First-principles data

compound  space group  method  onset of direct absorption at 1 per μm [eV]  calculated onset above band gap [eV]  onset of direct absorption at 10 per μm [eV]  direct absorption at 589 nm [per μm]  efficiency of an ideal solar cell 0.5 μm thick by direct absorption [%]
C11H13N5O6  P-1  r2SCAN+rVV10 shifted to the HSE06 gap  3.18  0.02  4.20  0.00  2.4
Sr3InAlO6  R-3c  r2SCAN shifted to the HSE06 gap  4.64  0.18  5.41  0.00  0.0
LaMoN3  C2/c  r2SCAN shifted to the HSE06 gap  3.12  0.02  3.25  0.00  3.3
MnSn2F6  C2/c  r2SCAN+U+rVV10 shifted to the HSE06 gap  5.00  0.40  5.44  0.00  0.0
RbBC4N4  I41/a  r2SCAN shifted to the HSE06 gap  7.94  0.06  8.06  0.00  0.0
C28H24O4S4  P-1  r2SCAN+rVV10 shifted to the HSE06 gap  3.94  0.04  4.06  0.00  0.1
Mg3TeO6  R3  r2SCAN shifted to the HSE06 gap  5.20  0.16  5.76  0.00  0.0
Cs3ZnBr5  I4/mcm  r2SCAN+rVV10 shifted to the HSE06 gap  5.13  0.08  6.00  0.00  0.0
La2ZnO4  Pnma  r2SCAN shifted to the HSE06 gap  4.56  0.20  5.32  0.00  0.0
BaZn(CO3)2  R-3  r2SCAN shifted to the HSE06 gap  6.37  0.50  7.25  0.00  0.0
SrTiTeO6  P312  r2SCAN shifted to the HSE06 gap  4.84  0.54  5.21  0.00  0.0
NaCa2NpO6  R3  r2SCAN shifted to the HSE06 gap+SOC  2.95  0.02  4.37  0.00  4.2